NiAlNO (P4/nmm, #129), (100)-oriented surface, slab thickness = 7.1 Å
functional: DFT-LDA
work function: 4.54 eV

Mo3Pt2N (P4132), (001) surface, 5.1 Å film
functional: DFT (PBEsol)
work function: 4.70 eV

Y-Pt-Au-Zn compound Y$_3$Pt$_2$AuZn$_3$ (P$\bar{6}$2m, #189), (10$\bar{1}$0)-oriented surface, slab thickness = 18.9 Å
functional: OFR2
work function: 3.27 eV

La-Co-Pd compound La$_6$Co$_2$Pd (P$\bar{3}$1m, #162), (11$\bar{2}$0)-oriented surface, slab thickness = 10.4 Å
functional: HSE12s
work function: 2.63 eV

VCo3 (P63/mmc), (0001) surface, 6.0 Å film
functional: DFT (PBEsol)
remark: doubtful
work function: 5.13 eV

Ca$_2$YAu$_2$AgIn$_3$ (Amm2, #38), (010)-oriented surface, slab thickness = 13.5 Å
functional: r2SCAN meta-GGA
work function: 3.17 eV

TaWSi4 (P4/mmm), (110) surface, 6.8 Å film
functional: r2SCAN+SOC
work function: 4.24 eV

Co2Pt, (110) film, about 7 Å thick ({100} on the underlying cubic axes), with Rh for the outermost Co
functional: AM05
work function: 5.11 eV

yttrium indium telluride Y$_5$InTe$_4$, thin film exposing the (001) face, film thickness ~9 Å, plane indexed on the ordered lattice, Tl replacing the outermost In atoms
functional: DFT (PBEsol)
work function: 3.28 eV

barium palladium phosphide BaPdP (P6$_3$/mmc, #194), (11$\bar{2}$0)-oriented surface, slab thickness = 4.2 Å
functional: r2SCAN+SOC
work function: 2.68 eV

Nb-Mo-Ni compound Nb$_2$MoNi (P4/mmm, #123), (110)-oriented surface, slab thickness = 6.8 Å
functional: DFT (PBEsol)
work function: 4.63 eV

scandium zirconium germanide ScZrGe (P4/nmm, #129), (001)-oriented surface, slab thickness = 15.0 Å
functional: HSE06 hybrid DFT
work function: 3.11 eV